Computed values

[TASK] NaLi2BiBr6 (R3), neutral Br vacancy (site 2 of 2), 40-atom cell: calculated gap between filled and empty levels = 2.206 eV
[HSE12s] Mg-Ag-Cu compound Mg4Ag2Cu (R-3m): density of states within about 0.4 eV of the Fermi level = 0.295 states/eV per atom
[DFT-PBEsol] CHf2N4 (P-3m1): mean electron mass = 1.06 m_e
[DFT (LDA)] Nb-Mn-Ru-Ir compound NbMnRuIr (F-43m), (110) surface plane, 8.7 Å thick layer: density of states within about 0.2 eV of the Fermi level = 0.808 states/eV per atom, spin polarisation near the Fermi level = 21.71 %, largest spin moment on one atom = 3.515 μB